Computed values

Compound, Space group, System, Functional, Remark, Surface energy [J/m2]
cubic indium monochloride(210), #225, -, r²SCAN+rVV10, -, 0.12
GaGeSiP, R3m, (01-18) surface, r2SCAN, may be polar, 1.16
orthorhombic CsRb2Ta3O6(BO3)2(100), #38, -, r2SCAN, -, 0.86
orthorhombic ZnBe2Se3(010), #44, -, r2SCAN, -, 0.48
triclinic ZnZr2WO8(2-11), #2, -, r2SCAN, perhaps lowered by a distortion, 0.86
Mn7Co, Im-3m, (100) surface, r2SCAN, -, 1.70
hexagonal Zr6BeB11(10-11), #189, -, r2SCAN, -, 3.28
cubic gallium mononitride(110), #223, -, r2SCAN, -, 1.22
Cu4Te5Se, Pmmn, (010) surface, r2SCAN, -, 0.25
cubic MgCd3(111), #221, -, r2SCAN, -, 0.46
hexagonal PdPt2Te3(0001), #194, -, r²SCAN+rVV10, -, 0.39
orthorhombic Mg4HgCd2ZnSb16(100), #23, -, r²SCAN+rVV10, -, 0.47
rhombohedral Ba2Ca2Zn3As3F5(0001), #166, -, r2SCAN, -, 0.31
trigonal AuSn2(0001), #164, -, r²SCAN+rVV10, -, 0.78
orthorhombic LiHf2N3(010), #71, -, r2SCAN, -, 1.36
hexagonal TiTaN2(10-10), #194, -, r2SCAN, -, 2.09